First-principles data

Within DFT (LDA), Sn6SiO8 in F-43m is found to have a wavenumber of the lowest-lying optical phonon at the Brillouin zone centre (negative if imaginary) of -43.18 cm⁻¹.

GeSi4C5 in Imm2 was studied in DFT-HSE06 (remark: doubtful), where its orientationally averaged effective hole mass (harmonic average) equals 0.506 m0.

Within r²SCAN+D3(BJ), CaBiSbF8 in Cm (remark: without LO-TO splitting) is found to have an ω_max(Γ) of 594 cm⁻¹.

Within DFT-HSE06, AlHg3La in I4mm (+1% biaxial (001) strain at constant perpendicular cell length) (remark: without LO-TO splitting) is found to have an ω_max(Γ) of 289 cm⁻¹.